1. monoclinic VSnS₂Se₂ in P2/m, no. 10, nanosheet, 1 monolayer: MS0 (remark: doubtful: it includes the strain energy of another functional's geometry) formation enthalpy -0.53 eV/atom
2. orthorhombic ZnAlNO in Pca2₁, no. 29, arsenic substituting for nitrogen (AsN), 1/8 substitution: r²SCAN+D3(BJ) (remark: doubtful: it includes the strain energy of another functional's geometry) substitutional energy 3.99 eV
3. monoclinic Zr₅Cu₂Al in C2/m, no. 12: vdW-DF3-opt2 DOS within ~0.4 eV of EF 0.878 states/eV per atom
4. rhombohedral SrBiO₃ in R-3, no. 148, (11-20) slab, 12.2-Å-thick slab: r2SCAN EA 3.83 eV
5. BaZrF6 in Cmme, (110) surface, 12.6 Å film: r2SCAN IP 8.82 eV
6. hexagonal CaNi₂ in P6₃/mmc, no. 194, (10-10) slab, 8.6-Å-thick slab: SevenNet-0 (machine-learned potential) surface energy γ 0.83 J m⁻²
7. Ge3Si in P21/m, neutral Si vacancy, under +2% of biaxial strain in the (001) plane ({10-10} on the underlying hexagonal axes), 32-atom cell, Ge-rich: MACE-MPA-0 (machine-learned potential) (remark: doubtful: a label or description may not fit the structure that was computed) ΔEf 2.16 eV
8. CsCuCdS2 in Cmme: PBEsol theoretical band-gap energy 2.04 eV
9. 1T-vanadium(IV) sulfide in P-3m1, no. 164: LDA DOS within ~0.4 eV of EF 0.696 states/eV per atom, spin polarization near the Fermi level 1.60 %, maximum spin magnetic moment on a single atom 0.155 Bohr magnetons
10. monoclinic Ga₃SiCN₃ in Pm, no. 6, neutral carbon vacancy (VC), 32-atom simulation cell: MS-B86bl total spin moment ms of the cell 2 Bohr magnetons, maximum spin magnetic moment on a single atom 0.196 Bohr magnetons
11. tetragonal Y₂RuNi in P4/mmm, no. 123: LDA (remark: doubtful: it includes the strain energy of another functional's geometry) formation enthalpy -0.36 eV/atom
12. Ca2La2Ru in P2/m, Ni substituting for Ru, 1 in 6: PBEsol substitutional energy 0.07 eV